La<sub>4</sub>CrWO<sub>12</sub> (Amm2) / PBEsol+U (remark: doubtful) / directionally averaged hole effective mass (harmonic mean) 2.181 m_e
ordered InSe<sub>0.5</sub>S<sub>0.5</sub> (P3m1), nanosheet, 1 layer / PBE+D3(BJ) / directionally averaged hole effective mass (harmonic mean) 4.000 m_e
NaLiTa<sub>2</sub>O<sub>6</sub> (R3) / r2SCAN+rVV10 (remark: doubtful) / directionally averaged hole effective mass (harmonic mean) 2.140 m_e
SnWO<sub>5</sub> (Pm) / DFT (PBEsol) (remark: doubtful) / directionally averaged hole effective mass (harmonic mean) 3.044 m_e
TiSnPt<sub>2</sub>S<sub>2</sub>Se<sub>6</sub> (Cm) / LAK / directionally averaged hole effective mass (harmonic mean) 0.597 m_e
BaTeS2 (P-421m) / DFT (PBEsol) (remark: doubtful) / directionally averaged hole effective mass (harmonic mean) 1.000 m_e
Zn4Te2SeS (P-42m) / DFT (PBE) / directionally averaged hole effective mass (harmonic mean) 0.199 m_e / Voigt–Reuss–Hill shear modulus 25.94 GPa / modulus of elasticity (Hill average) 66.74 GPa / largest normal-mode wavenumber at the simulation cell's Brillouin-zone center 253.4 cm^-1 / Zn<sub>4</sub>Se<sub>3</sub>S–Zn<sub>4</sub>Te<sub>3</sub>S mixing energy (P-43m endmembers as reference) 13.45 meV/atom / Poisson's ratio from the Hill-averaged bulk and shear moduli 0.286
WMoSSe<sub>3</sub> (Cm) / PBE+D3(BJ) / directionally averaged hole effective mass (harmonic mean) 0.857 m_e
zinc metasilicate (C2/m) / DFT (PBEsol) (remark: doubtful) / directionally averaged hole effective mass (harmonic mean) 1.171 m_e
Ag<sub>6</sub>AlIn<sub>5</sub>O<sub>12</sub> (P-31m) / DFT (PBEsol) (remark: doubtful) / directionally averaged hole effective mass (harmonic mean) 2.208 m_e
BiSbSe2Te (R3m) / PBE+D3(BJ) / directionally averaged hole effective mass (harmonic mean) 0.127 m_e / Voigt–Reuss–Hill shear modulus 24.60 GPa / modulus of elasticity (Hill average) 61.14 GPa / elastic stiffness c11 83.41 GPa / elastic stiffness c12 24.13 GPa
Sb2OTe2 (C2/m), sheet, 2 layers / PBE+D3(BJ) / directionally averaged hole effective mass (harmonic mean) 0.438 m_e
Bi2SSeTe, two-dimensional crystal / DFT (PBEsol) (remark: doubtful) / directionally averaged hole effective mass (harmonic mean) 0.405 m_e
CdI2-type magnesium iodide (P-3m1), nanosheet, 1 layer / LDA (VWN) / directionally averaged hole effective mass (harmonic mean) 0.578 m_e
Hf<sub>2</sub>Sn<sub>2</sub>Te<sub>3</sub>SSe<sub>4</sub> (P1) / DFT (PBE) / directionally averaged hole effective mass (harmonic mean) 0.849 m_e / HfSnS<sub>2</sub>Se<sub>2</sub>–HfSnTe<sub>2</sub>Se<sub>2</sub> mixing energy (C2 endmembers as reference) 2.036 meV/atom
Al<sub>5</sub>InAs<sub>4</sub>Sb<sub>2</sub> (C222) / DFT (PBEsol) / directionally averaged hole effective mass (harmonic mean) 0.207 m_e / In<sub>3</sub>As<sub>2</sub>Sb–Al<sub>3</sub>As<sub>2</sub>Sb mixing energy (I-4m2 endmembers as reference) 8.381 meV/atom
WMoS<sub>2</sub>Se<sub>2</sub> (Cm) / PBE+D3(BJ) / directionally averaged hole effective mass (harmonic mean) 0.767 m_e
Be<sub>2</sub>LaYO<sub>5</sub> (Cc) / DFT (PBEsol) (remark: doubtful) / directionally averaged hole effective mass (harmonic mean) 1.540 m_e
yttrium niobate (P2<sub>1</sub>) / DFT (PBEsol) / directionally averaged hole effective mass (harmonic mean) 1.756 m_e
HfTi<sub>3</sub>N<sub>4</sub>Cl<sub>4</sub> (Cmm2) / DFT-LDA / directionally averaged hole effective mass (harmonic mean) 0.337 m_e
Cd<sub>3</sub>Br<sub>4</sub>Cl<sub>2</sub> (P-1), nanosheet, 1 layer / rev-vdW-DF2 (remark: doubtful) / directionally averaged hole effective mass (harmonic mean) 1.428 m_e
ordered Hf<sub>0.5</sub>Ti<sub>0.5</sub>Cl<sub>4</sub> (P-1) / rev-vdW-DF2 (remark: doubtful) / directionally averaged hole effective mass (harmonic mean) 1.829 m_e
InAl<sub>2</sub>P<sub>2</sub>As (P3m1) / DFT-LDA / directionally averaged hole effective mass (harmonic mean) 0.237 m_e
InGa<sub>2</sub>Se<sub>2</sub>S (Cm), nanosheet, 1 layer / DFT (PBE) / directionally averaged hole effective mass (harmonic mean) 2.541 m_e